Computed values

At the r2SCAN+rVV10 level, a 4-atom Ag cluster on TiN(111), with a full layer of F in the places of the next N (lowest flat-lying form) (remark: an idealized termination; the flat form isn't level) shows a d_min(Ag-Ag) in the cluster of 2.59 Å, a d_min to surface F of 2.65 Å, a net atomic charge summed over the cluster, Bader method of 0.24 e, a total Hirshfeld spin moment of the cluster of 0.0 μB and a cluster–support adhesion energy, E_adh (gas-phase cluster fixed in the adsorbed geometry as reference, positive for binding) of 0.71 eV.